Computed values

Formula & Space group & Case & Theory & Phonon thermal conductivity [W/(m·K)] & Lattice contribution to thermal conductivity in the isotopically pure limit [W/(m·K)] & κph with boundary scattering for 100 nm grains [W/(m·K)] & Thermal diffusivity due to phonons [mm²/s] & Isochoric volumetric heat capacity [MJ/(m³ K)] & Mode-heat-capacity-weighted average anharmonic linewidth as a percentage of frequency \\
\hline
CuGa5S8 & P-42m & calculated at 300 K & r2SCAN & 9.6 & 9.7 & 4.3 & 5.4 & 1.79 & 1.0 \\